[r2SCAN+rVV10 with HSE06 band edges] As4Si2Sr3 in C2/c, No. 15, tin dopant on an arsenic site, site 8f at 0.25 0.2 0.28: zero-phonon line energy E_ZPL for capture of a hole by the defect with charge -1 = 0.91 eV, Franck–Condon relaxation energy on hole trapping by the -1 charge state = 0.21 eV, average phonon energy for hole capture in charge state -1 = 27 meV, lower-bound Huang-Rhys factor for capture of a hole by the defect with charge -1 = 7.6, classical activation barrier to radiationless hole capture at a centre of charge -1 = 0.60 eV, Eem (radiative h⁺ capture, initial charge -1) = 0.70 eV